Computed values

formula, space group, system, method, remark, result
monoclinic AlGaN3Y, P21, -, PBEsol, -, volume 12.7 Å³/atom
B2 nickel monoaluminide, -, "V_{Ni}^0 defect, 32-atom simulation cell, Ni-rich chemical potentials", MACE-MPA-0 (machine-learned potential), -, formation energy 1.15 eV
Ge5S3Se3Sn, -, isolated sheet, rev-vdW-DF2, "doubtful: the k-points may have missed a band edge, or a crossing of bands", electron affinity 3.49 eV
orthorhombic HfO8TiZr2, C222, "V_{O}^0 defect (next to 1 Ti and 2 Zr), cell size N_atoms = 36", r2SCAN+D3(BJ)-ATM, -, calculated widest gap near the Fermi level 2.720 eV; calculated gap between filled and empty levels 0.742 eV